FIN2Ti2 (No. 11); r2SCAN+rVV10; calculated least direct gap: 0.81 eV
Be3MgPd4 (No. 123); r²SCAN; calculated band gap: 0.00 eV
PbHfO3 (lead hafnate) (No. 62); GGA-PBE; net moment: 0.00 μB/atom
HgHfSe2 (R-3m); r²SCAN; energy of formation: -1.14 eV/atom
ordered TiGa0.5Al0.5 (No. 123); r²SCAN; density: 5.09 g/cm³; energy above competing phases: 7 meV/atom; cohesive energy: 4.44 eV/atom; states at Fermi level: 0.69 per eV per atom
MnF2 (manganese(II) fluoride) (No. 87); r2SCAN+U; density: 3.10 g/cm³; energy above competing phases: 58 meV/atom; vs experiment: MnF2 (P42/mnm): density = 3.98 g/cm³ (given as specific gravity)
Ni2Sn3As3 (R-3); r²SCAN; energy of formation: -0.15 eV/atom
LuO4Ru (No. 29); r²SCAN; net moment: 0.00 μB/atom
Hg2K (No. 141); r²SCAN; net moment: 0.00 μB/atom
B2LaRu3 (No. 191), compare: mixture; PBEsol against the same mixture; energy in PBEsol above the mixture of its competing phases: 2 meV per atom
EuO6SbTi (No. 149); r²SCAN; calculated least direct gap: 0.62 eV
BaNiS2 (No. 129); r2SCAN+rVV10; largest atomic moment: 1.01 μB; magnetisation: 0.00 T; size of the spin polarisation at Fermi level: 0.0 %; lead of parallel spins over the best other order: -52 meV per magnetic atom
Mo3V (No. 123); r²SCAN; net moment: 0.00 μB/atom
B6MgTa2 (No. 166); GGA-PBE; energy of formation: -0.62 eV/atom
CdPd2Ti (No. 225); r²SCAN; energy of formation: -0.49 eV/atom
PbWO4 (lead tungstate) (No. 36); r2SCANh; net moment: 0.00 μB/atom
Cr2O6Re (No. 136); PET-OMat, quasi-harmonic to first order, on a structure that the potential relaxed and DFT didn't; mean linear thermal expansion at 300 K by a learned potential: 4.9 10⁻⁶/K; mean linear thermal expansion from 300 to 1000 K by a learned potential: 6.4 10⁻⁶/K; mean Grüneisen parameter at 300 K by a learned potential: 1.01; thermal pressure coefficient at 300 K by a learned potential: 2.85 MPa/K; thermal expansion along a at 300 K by a learned potential: 7.3 10⁻⁶/K; thermal expansion along b at 300 K by a learned potential: 7.3 10⁻⁶/K
Li3FePtO5 (C2/m); r2SCAN+U; volume: 9.3 Å³/atom
Ir5Te2Zr (No. 139); GGA-PBE; density: 12.84 g/cm³; energy above competing phases: 48 meV/atom; cohesive energy: 6.39 eV/atom; states at Fermi level: 0.72 per eV per atom
TaOCl2 (tantalum oxide dichloride) (No. 12); r2SCAN+rVV10; calculated band gap: 1.13 eV
Co2Si3 (No. 116); r²SCAN; volume: 11.9 Å³/atom
LiZnNiF6 (Cmm2); r2SCAN+U; density: 4.19 g/cm³; energy above competing phases: 30 meV/atom
Fe7O12Ti (No. 12); r2SCAN+U; energy of formation: -1.89 eV/atom
Eu2TiO4 (I4/mmm); r2SCAN+rVV10; largest atomic moment: 6.55 μB; magnetisation: 1.76 T; size of the spin polarisation at Fermi level: 87 %; lead of parallel spins over the best other order: 7 meV per magnetic atom